Computed values

the gas-phase dissociative ionization e⁻ + MoOCl(OtBu) → MoO(OtBu) + Cl⁺ + 2 e⁻ was studied in r2SCAN-D4//ωB97X-D3(BJ) (remark: not checked against measurements), where its Eth (thermochemical, 0 K) equals 17.41 eV. Within CCSD(T)//ωB97X-D3(BJ), dissociative electron capture by gaseous GaCl2(NSi2H6) to give GaCl(NSi2H6)⁻ and atomic chlorine (remark: not checked against measurements) is found to have an Eth (thermochemical, 0 K) of 1.36 eV. Within B2GP-PLYP-D3(BJ)//ωB97X-D3(BJ), the gas-phase dissociative ionization e⁻ + SiOBr → SiO + Br⁺ + 2 e⁻ (remark: not checked against measurements) is found to have an Eth (thermochemical, 0 K) of 12.88 eV. Within r2SCAN-D4//ωB97X-D3(BJ), the ionizing collision of an electron with a free HfF2(NH3) molecule producing HfF(NH3) + F⁺ + 2e (remark: not checked against measurements; the spin-orbit correction may lower a closed shell slightly too much) is found to have an Eth (thermochemical, 0 K) of 24.37 eV. the gas-phase dissociative electron attachment e⁻ + Ni(EtCp) → Ni + EtCp⁻ was studied in CCSD(T)//ωB97X-D3(BJ) (remark: not checked against measurements), where its Eth (thermochemical, 0 K) equals 1.48 eV. Within PBE0-D3(BJ)//ωB97X-D3(BJ), the gas-phase dissociative electron attachment e⁻ + BH2(iPr) → BH2⁻ + iPr (remark: not checked against measurements; a ground state's spin is unsure) is found to have an Eth (thermochemical, 0 K) of 3.62 eV. Within r2SCAN-D4//ωB97X-D3(BJ), the gas-phase dissociative electron attachment e⁻ + SbH2(OMe) → SbH2 + OCH3⁻ (remark: not checked against measurements) is found to have an Eth (thermochemical, 0 K) of 1.11 eV. the gas-phase dissociative electron attachment e⁻ + Me2NNH2 → CH3N(CH2)NH2⁻ (as loosely held pieces) + H (parent molecule: 1,1-dimethylhydrazine) was studied in r2SCAN-D4//ωB97X-D3(BJ) (remark: not checked against measurements), where its Eth (thermochemical, 0 K) equals 2.76 eV. Within ωB97M-V//ωB97X-D3(BJ), the gas-phase dissociative electron attachment e⁻ + BMe2(NHtBu) → BMe(NHtBu)⁻ + CH3 (remark: not checked against measurements) is found to have an Eth (thermochemical, 0 K) of 4.30 eV. the gas-phase ion-pair formation e⁻ + HfCl3(OPh) → HfCl3⁺ + OPh⁻ + e⁻ was studied in r2SCAN-D4//ωB97X-D3(BJ) (remark: not checked against measurements), where its Eth (thermochemical, 0 K) equals 10.07 eV. the gas-phase dissociative electron attachment e⁻ + CpH → Cp⁻ + H (parent molecule: cyclopentadiene) was studied in B2GP-PLYP-D3(BJ)//ωB97X-D3(BJ) (remark: not checked against measurements), where its Eth (thermochemical, 0 K) equals 1.57 eV. Within r2SCAN-D4//ωB97X-D3(BJ), dissociative electron capture by gaseous IrHCl to give IrH⁻ and atomic chlorine (remark: not checked against measurements) is found to have an Eth (thermochemical, 0 K) of 2.18 eV.